scalar-relativistic CCSD(T) predicts that an isolated Y⁰–Lu⁰ atom pair (lowest-energy state found, with respect to the isolated atoms) (remark: not checked against measurements; less sure, as one determinant describes the pair poorly) has a V(r = 0.5 Å) of 3231.3 eV and a V(r = 2.6 Å) of -0.617 eV.
scalar-relativistic ωB97M-V predicts that an isolated Ga⁰–Ag⁰ atom pair (lowest-energy state found, with respect to the isolated atoms) (remark: not checked against measurements) has a V(r = 1.3 Å) of 40.77 eV, a V(r = 1.4 Å) of 25.50 eV, a V(r = 1.5 Å) of 15.71 eV, a V(r = 1.6 Å) of 9.422 eV, a V(r = 1.8 Å) of 2.705 eV and a V(r = 2 Å) of -0.140 eV.
scalar-relativistic Hartree-Fock predicts that an isolated Li⁰–W⁰ atom pair (lowest-energy state found, with respect to the isolated atoms) (remark: not checked against measurements; lacks spin-orbit coupling, which matters here) has a V(r = 1.3 Å) of 11.70 eV, a V(r = 1.4 Å) of 8.522 eV, a V(r = 1.5 Å) of 6.259 eV, a V(r = 1.6 Å) of 4.626 eV, a V(r = 1.8 Å) of 2.478 eV and a V(r = 2 Å) of 1.250 eV.
scalar-relativistic LDA predicts that an isolated Na⁰–Mn⁰ atom pair (lowest-energy state found, with respect to the isolated atoms) (remark: not checked against measurements) has a V(r = 1 Å) of 52.30 eV, a V(r = 1.1 Å) of 33.75 eV, a V(r = 1.2 Å) of 21.93 eV, a V(r = 1.3 Å) of 14.40 eV, a V(r = 1.4 Å) of 9.592 eV and a V(r = 1.5 Å) of 6.442 eV.
scalar-relativistic MP2 predicts that an isolated Ti⁰–Tc⁰ atom pair (lowest-energy state found, with respect to the isolated atoms) (remark: not checked against measurements; far from CCSD(T), as second order isn't enough) has a V(r = 1.2 Å) of 27.58 eV and a V(r = 1.3 Å) of 11.56 eV.
scalar-relativistic PBE0 gives an isolated Cr⁰–Zn⁰ atom pair (lowest-energy state found, with respect to the isolated atoms) (remark: not checked against measurements) a V(r = 1.2 Å) of 37.99 eV, a V(r = 1.3 Å) of 25.65 eV, a V(r = 1.4 Å) of 17.15 eV, a V(r = 1.5 Å) of 11.55 eV, a V(r = 1.6 Å) of 7.779 eV and a V(r = 1.8 Å) of 3.399 eV.
scalar-relativistic Hartree-Fock predicts that an isolated In⁰–W⁰ atom pair (lowest-energy state found, with respect to the isolated atoms) (remark: not checked against measurements; lacks spin-orbit coupling, which matters here) has a V(r = 1.1 Å) of 181.0 eV, a V(r = 1.2 Å) of 121.0 eV, a V(r = 1.3 Å) of 82.22 eV, a V(r = 1.4 Å) of 55.78 eV, a V(r = 1.5 Å) of 38.26 eV and a V(r = 1.6 Å) of 26.55 eV.
scalar-relativistic ωB97M-V predicts that an isolated Pd⁰–Pb⁰ atom pair (lowest-energy state found, with respect to the isolated atoms) (remark: not checked against measurements) has a V(r = 0.9 Å) of 500.2 eV, a V(r = 1 Å) of 318.9 eV and a V(r = 1.1 Å) of 206.7 eV.
scalar-relativistic LDA gives an isolated pair of neutral B and Ga atoms (lowest electronic state found, relative to the separate atoms) (remark: not checked against measurements) a V(r = 0.1 Å) of 10842.9 eV, a V(r = 0.125 Å) of 7522.8 eV, a V(r = 0.15 Å) of 5444.0 eV, a V(r = 0.2 Å) of 3087.2 eV, a V(r = 0.25 Å) of 1903.4 eV and a V(r = 0.3 Å) of 1259.8 eV.
scalar-relativistic MP2 predicts that an isolated B⁰–Na⁰ atom pair (lowest-energy state found, with respect to the isolated atoms) (remark: not checked against measurements) has a V(r = 2 Å) of -0.100 eV and a V(r = 2.2 Å) of -0.580 eV.
scalar-relativistic MP2 predicts that an isolated H⁰–Ta⁰ atom pair (lowest-energy state found, with respect to the isolated atoms) (remark: not checked against measurements) has a V(r = 0.07 Å) of 7998.3 eV, a V(r = 0.1 Å) of 4559.7 eV, a V(r = 0.125 Å) of 3127.4 eV, a V(r = 0.15 Å) of 2246.5 eV, a V(r = 0.2 Å) of 1252.9 eV and a V(r = 0.25 Å) of 757.2 eV.
scalar-relativistic r²SCAN predicts that an isolated Ar⁰–I⁰ atom pair (lowest-energy state found, with respect to the isolated atoms) (remark: not checked against measurements) has a V(r = 0.25 Å) of 9867.3 eV, a V(r = 0.3 Å) of 6524.4 eV, a V(r = 0.35 Å) of 4403.6 eV, a V(r = 0.4 Å) of 3096.4 eV, a V(r = 0.45 Å) of 2256.5 eV and a V(r = 0.5 Å) of 1696.7 eV.
scalar-relativistic PBE0 gives an isolated pair of neutral Cl and Mo atoms (lowest electronic state found, relative to the separate atoms) (remark: not checked against measurements) a V(r = 0.6 Å) of 756.4 eV, a V(r = 0.7 Å) of 465.5 eV, a V(r = 0.8 Å) of 292.8 eV, a V(r = 0.9 Å) of 183.3 eV, a V(r = 1 Å) of 114.9 eV and a V(r = 1.1 Å) of 73.91 eV.
scalar-relativistic ωB97M-V predicts that an isolated pair of neutral Ne and La atoms (lowest electronic state found, relative to the separate atoms) (remark: not checked against measurements) has a V(r = 0.2 Å) of 9902.9 eV, a V(r = 0.25 Å) of 6091.1 eV, a V(r = 0.3 Å) of 4038.1 eV, a V(r = 0.35 Å) of 2798.1 eV, a V(r = 0.4 Å) of 1974.1 eV and a V(r = 0.45 Å) of 1422.4 eV.
scalar-relativistic Hartree-Fock gives an isolated Be⁰–Pd⁰ atom pair (lowest-energy state found, with respect to the isolated atoms) (remark: not checked against measurements) a V(r = 0.4 Å) of 742.8 eV, a V(r = 0.45 Å) of 535.1 eV, a V(r = 0.5 Å) of 395.8 eV, a V(r = 0.6 Å) of 229.8 eV, a V(r = 0.7 Å) of 138.8 eV and a V(r = 0.8 Å) of 84.54 eV.
scalar-relativistic PBE0 gives an isolated pair of neutral Al and Y atoms (lowest electronic state found, relative to the separate atoms) (remark: not checked against measurements) a V(r = 1.8 Å) of 4.527 eV, a V(r = 2 Å) of 1.757 eV, a V(r = 2.2 Å) of 0.067 eV and a V(r = 2.4 Å) of -0.909 eV.